Computed values

Q: What does rigid-ion Morse (force field) give for orthorhombic Al4ZrSiO10 [Amm2]?
A: The G_Hill is 67.00 GPa, the polycrystalline Young's modulus (Hill) is 181.7 GPa, the maximum zone-centre phonon frequency ω_max of the modelled cell is 1062 cm-1, the Poisson's ratio (Hill) is 0.356, the vL (polycrystal) is 8.739 km/s and the polycrystalline shear wave velocity is 4.132 km/s.

Task: estimate the MACE-MPA-0 (machine-learned potential) result for rhombohedral Ag2SnSb [R3m].
Answer: G_Hill 5.42 GPa, polycrystalline Young's modulus (Hill) 15.67 GPa, C11 55.36 GPa, C12 46.74 GPa, C13 43.38 GPa and C33 65.68 GPa

Q: What does GFN1-xTB (tight binding) give for Si5Sn [I-4m2]?
A: The G_Hill is 36.32 GPa, the polycrystalline Young's modulus (Hill) is 94.82 GPa, the C11 is 136.2 GPa, the C12 is 41.71 GPa, the C13 is 63.62 GPa and the C33 is 120.5 GPa.

Q: What does PET-MAD-S 1.6+D3(BJ) (machine-learned potential) give for monoclinic Te4Sb3AsBr4 [Cm]?
A: The G_Hill is 9.45 GPa, the polycrystalline Young's modulus (Hill) is 24.02 GPa and the Poisson's ratio (Hill) is 0.271.

Q: What does PET-OMat-S (machine-learned potential) give for tetragonal Ti4IrPd [P4/mmm]?
A: The G_Hill is 68.29 GPa, the polycrystalline Young's modulus (Hill) is 178.1 GPa, the C11 is 225.1 GPa, the C12 is 130.4 GPa, the C13 is 118.2 GPa and the C33 is 189.1 GPa.

Q: What does PET-OMat-S (machine-learned potential) give for trigonal GePb2Te3 [P-3m1]?
A: The G_Hill is 24.36 GPa, the polycrystalline Young's modulus (Hill) is 60.93 GPa, the Poisson's ratio (Hill) is 0.251, the vL (polycrystal) is 3.143 km/s, the polycrystalline shear wave velocity is 1.813 km/s and the θD^el is 187.8 K.

Task: estimate the PET-OMAD-S (machine-learned potential) result for tetragonal PdAuAgCu [P4mm].
Answer: G_Hill 42.37 GPa, polycrystalline Young's modulus (Hill) 116.3 GPa, C11 206.7 GPa, C12 108.1 GPa, C13 141.3 GPa and C33 167.8 GPa

Q: What does SevenNet-0 (machine-learned potential) give for cubic CrAl4 [Im-3m]?
A: The G_Hill is 52.90 GPa, the polycrystalline Young's modulus (Hill) is 137.3 GPa, the C11 is 188.5 GPa, the C12 is 75.63 GPa, the C44 is 50.66 GPa and the maximum zone-centre phonon frequency ω_max of the modelled cell is 429.7 cm-1.